Computed values

1. hexagonal Al2O3 in P63/mmc, hexagonal, at 4 GPa: HSE06+BSE refractive index at 589 nm including excitonic effects 1.776; vs experiment: Al2O3 (phase not stated) at ambient pressure: refractive index = 1.76 (at 500 nm, bulk)
2. In3AlPAs3 in Pmm2, at 1 GPa: PBEsol (remark: without LO-TO splitting) highest-frequency Γ mode without LO–TO splitting 387 cm⁻¹